With GGA-PBEsol, we obtain for tetragonal B$_3$N$_2$As in I-4m2 a unit cell dimension a of 2.833 angstrom, a c-axis lattice parameter of 12.14 angstrom, a theoretical density of 4.615 g/cm3, an average nearest-neighbor distance of 1.699 angstrom, a shortest As nearest-neighbour distance of 1.956 angstrom and a distance from arsenic to the furthest atom in its first coordination sphere of 1.956 angstrom.